DFT results

tetragonal ZrOS [P4/nmm], +0.75% biaxial strain in the (001) plane by LDA -> hole eff. mass (directional harmonic avg.) 0.434 m₀, strain energy per atom 1.690 meV atom⁻¹, mean biaxial stress (tension positive) 2.685 GPa
NiFe2Co [P-6m2] by PET-OMat-S (machine-learned potential) -> compression modulus 131 GPa
VNbO4 [Cmmm] by PBE -> volume per atom 11.2 A^3/atom
CoCu5Sn6 [R-3], (0001)-plane biaxial strain: +1.5% by PBE -> lattice parameter a 7.230 Å, cell parameter along the c axis 15.25 Å, density ρ 7.860 g/cm3, mean distance to the closest neighbouring atom 2.572 Å, minimum first-shell coordination distance d_min of Cu 2.503 Å, longest Cu–X distance (X = first-shell neighbor) 2.787 Å
stannite Cu2ZnGeTe4 by optB88-vdW (remark: doubtful) -> mean density of states in a window of roughly ±0.2 eV centred on EF 0.077 states/eV per atom
Al2PAs [Pm], on the lattice of Ga2PAs by PBEsol -> mean distance to the closest neighbouring atom 2.386 Å, Al-site bond length averaged over the 4 nearest neighbours 2.402 Å
InB2N2P [P3m1] by PBEsol (remark: doubtful: the cell is unstable against strain in DFT) -> elastic modulus C11 95.34 GPa, elastic modulus C12 275.4 GPa, elastic modulus C13 101.3 GPa, elastic modulus C33 447.2 GPa, elastic modulus C44 74.46 GPa
LiGaSiO4 [C2/m], under 4 GPa by PBEsol -> lattice parameter a 9.765 Å, b 5.573 Å, cell parameter along the c axis 4.731 Å, density ρ 4.353 g/cm3, mean distance to the closest neighbouring atom 1.729 Å, minimum first-shell coordination distance d_min of O 1.610 Å
CdZnO2 [P3m1] by PET-MAD-S 1.6 (machine-learned potential) -> volume per atom 13.9 A^3/atom
MgSn5O6 [Pm], under 7.5 GPa by r²SCAN+D3(BJ) -> lattice parameter a 5.486 Å, b 3.130 Å, cell parameter along the c axis 10.96 Å, density ρ 6.403 g/cm3, mean distance to the closest neighbouring atom 2.051 Å, minimum first-shell coordination distance d_min of Mg 1.910 Å
Pb3LaTa3O12 [R3m], +1% uniaxial strain along [0001] by PBEsol -> hole eff. mass (directional harmonic avg.) 0.849 m₀, strain energy per atom 0.616 meV atom⁻¹, longitudinal stress in uniaxial tension (+) or compression (−) 1.607 GPa
SbAlPAs [Cc] by PBEsol -> density ρ 4.827 g/cm3, mean distance to the closest neighbouring atom 2.463 Å, lattice parameter a 8.707 Å, b 7.808 Å, cell parameter along the c axis 6.722 Å, lattice parameter β (conventional cell) 129.9 deg